First-principles data

gaseous Fe(acac)3, acac: acetylacetonato by ωB97M(2)//PBE0-D3(BJ) (remark: a ground state's spin is unsure) -> energy of the doublet relative to the sextet -22.7 kJ/mol, energy of the quartet relative to the sextet 40.4 kJ/mol